Calculated properties

CuP$_{10}$ in P$\bar{1}$, triclinic
functional: r²SCAN+rVV10
ΔE$_{hull}$: 0.0 meV/atom
cohesion energy: 3.67 eV/atom
density: 2.79 g cm⁻³

C$_9$H$_6$CrO$_3$ in P2$_1$/m, monoclinic, vacant Cr site
functional: r²SCAN+rVV10 with HSE06 band edges
ε(0/-1) − E$_v$: 1.56 eV
E$_c$ − ε(0/-1): 2.62 eV
ε(-1/-2) − E$_v$: 3.49 eV
E$_c$ − ε(-1/-2): 0.68 eV

Cu$_2$CdGeSe$_2$S$_2$ in Fmm2, orthorhombic, (010) facet, outermost layer half a plane of Cu, subsurface Se
functional: r2SCAN
Cu surface-atom displacement along the outward normal, referenced to the slab center: -0.76 Å

TlLuTe$_2$ in R$\bar{3}$m, rhombohedral, Tl on the Lu site, in the growth environment that most promotes this defect
functional: r²SCAN+rVV10 with HSE06 band edges
remark: further charges may be stable; Its formation energy is below zero at every Fermi level, so either the crystal takes up this defect in bulk, or a competing phase that would limit it isn't listed
defect formation enthalpy with the Fermi energy at midgap: -1.14 eV

ordered In$_{0.25}$Ga$_{0.75}$As in P$\bar{4}$3m, cubic, vacant Ga site
functional: r²SCAN+rVV10 with HSE06 band edges
no. of unpaired e⁻ (charge +1): 0.00
no. of unpaired e⁻ (charge -1): 2
no. of unpaired e⁻ (charge -2): 1
no. of unpaired e⁻ (charge -3): 0.00

Ca5Pt4Au in P4/mmm, (001) surface, ending in half a plane of Au over Ca
functional: r2SCAN
work function Φ: 3.88 eV

Er$_2$Ru$_3$Ge$_5$ in Ibam, orthorhombic, (010) facet, outermost layer Ge, subsurface Ru
functional: r2SCAN
E$_{surf}$: 1.45 J m⁻²

ordered Mg$_{0.5}$Hg$_{0.5}$Se in P3m1, trigonal, Se self-interstitial
functional: r²SCAN+rVV10 with HSE06 band edges
E$_{ZPL}$ (electron capture, initial charge +1): 0.73 eV
reorganization energy for electron capture by the q = +1 defect: 0.37 eV
emission maximum assuming radiative electron capture by a center of charge +1: 0.36 eV
FWHM at 300 K of the luminescence from electron capture by a centre of charge +1: 0.33 eV

marcasite-type FeP$_2$, substitutional Se impurity at the P site, in the growth environment that most promotes this defect
functional: r²SCAN with HSE06 band edges
remark: further charges may be stable
defect formation energy at the valence band maximum (q = +1): -0.46 eV

MgSc2S4 in Fd-3m, interstitial Sc
functional: r²SCAN with HSE06 band edges
remark: further charges may be stable
zero-phonon line (ZPL) for hole capture at q = +2: 1.75 eV
lattice reorganization energy λ (h⁺ capture, initial q = +2): 0.30 eV
average phonon energy for hole capture in charge state +2: 40 meV
lower bound on the electron–phonon coupling strength (Huang–Rhys S) for hole capture at defect charge +2: 7.5
classical barrier for nonradiative hole capture in charge state +2: 1.78 eV
emission maximum assuming radiative hole capture by a center of charge +2: 1.45 eV

Bi$_2$OS$_2$ in C2/m, monoclinic
functional: r²SCAN+rVV10
monolayer electron affinity χ: 3.25 eV
layer thickness between outermost atomic planes: 3.43 Å
d$_{interlayer}$ (bulk): 5.37 Å
closest interlayer contact distance: 3.49 Å

alpha-MgH$_2$, (101) facet, outermost layer H, subsurface Mg
functional: r2SCAN
H surface-atom displacement along the outward normal, referenced to the slab center: 0.02 Å